Simulation summary

* L12 Ni₃Ge in Pm3̄m, No. 221: r²SCAN unit-cell edge length a 3.533 Å, ρ_calc 9.368 g/cm^3, nearest-neighbor distance averaged over all atoms 2.498 Å, min. Ge–1NN distance 2.498 Å, maximum first-shell bond length around germanium 2.498 Å [measured: a = 3.57 Å (ordered Cu3Au type)]
* Mn5Ge in Cmmm: GGA-PBEsol (remark: doubtful) unit-cell edge length a 3.719 Å, lattice constant b 9.720 Å, cell length c 3.692 Å, ρ_calc 8.641 g/cm^3, nearest-neighbor distance averaged over all atoms 2.400 Å